Calculations on a two-dimensional crystal of vulcanite (CuTe) (space group Pmmn, orthorhombic) (2 ML) with PBE+D3(BJ) yield a ⟨d_NN⟩ of 2.593 Å, a thickness between the outermost atoms of 10.80 Å and an avg. interlayer spacing of 6.860 Å. With PBE, we obtain for Al₃As₂Ga₂P₃(112̄0) (space group R3m, rhombohedral) (d_slab = 5.9 Å) a ⟨d_NN⟩ of 2.391 Å, a slab thickness d between the centres of the outermost atoms of 4.583 Å and a minimum nearest-neighbour distance of 2.333 Å. Calculations on a (001)-cut slab of Al₂Ti (thickness ≈ 12 Å, Si substituted for the outermost Al) with LDA yield a ⟨d_NN⟩ of 2.694 Å, a thickness between the outermost atoms of 9.970 Å and a substituent–host nearest-neighbor distance in the film of 2.757 Å. With PBEsol, we obtain for ordered Cd₀.₂Hg₀.₈Te(112̄0) (space group R3m, rhombohedral) (d_slab = 6.9 Å) a ⟨d_NN⟩ of 2.779 Å, a slab thickness d between the centres of the outermost atoms of 5.021 Å and a minimum nearest-neighbour distance of 2.764 Å. With PBE+D3(BJ), we obtain for a two-dimensional crystal of 1T-SSeSn (5 ML) a ⟨d_NN⟩ of 2.639 Å, a thickness between the outermost atoms of 26.84 Å and an avg. interlayer spacing of 5.942 Å. With PBEsol, we obtain for BaGe₅(110) (space group Imma, orthorhombic) (d_slab = 4.2 Å) a ⟨d_NN⟩ of 2.626 Å, a slab thickness d between the centres of the outermost atoms of 3.086 Å and a minimum nearest-neighbour distance of 2.484 Å. With PBEsol, we obtain for GeSiTi(001) (space group P2/c, monoclinic) (d_slab = 4.2 Å) a ⟨d_NN⟩ of 2.484 Å, a slab thickness d between the centres of the outermost atoms of 3.190 Å and a minimum nearest-neighbour distance of 2.421 Å. With r2SCAN+D3(BJ), we obtain for a two-dimensional crystal of 4H-NbSe₂ (space group P6̄m2, hexagonal) (2 ML) a ⟨d_NN⟩ of 2.597 Å, a thickness between the outermost atoms of 9.652 Å and an avg. interlayer spacing of 6.322 Å. With PBE, we obtain for AgLi(101̄0) (space group R3̄m, rhombohedral) (d_slab = 6.8 Å) a ⟨d_NN⟩ of 2.676 Å, a slab thickness d between the centres of the outermost atoms of 5.815 Å and a minimum nearest-neighbour distance of 2.597 Å. With PBE, we obtain for GaSc(110) (space group Pm3̄m, cubic) (d_slab = 4.7 Å) a ⟨d_NN⟩ of 2.920 Å, a slab thickness d between the centres of the outermost atoms of 2.712 Å and a minimum nearest-neighbour distance of 2.920 Å. With PBEsol, we obtain for Ni₃Sn(100) (space group Pmmn, orthorhombic) (d_slab = 6.3 Å) a ⟨d_NN⟩ of 2.529 Å, a slab thickness d between the centres of the outermost atoms of 4.470 Å and a minimum nearest-neighbour distance of 2.497 Å. With PBEsol, we obtain for the (110) surface of HfPdAl (space group F-43m) (8.7 Å film) a ⟨d_NN⟩ of 2.560 Å, a slab thickness d between the centres of the outermost atoms of 6.312 Å and a minimum nearest-neighbour distance of 2.529 Å.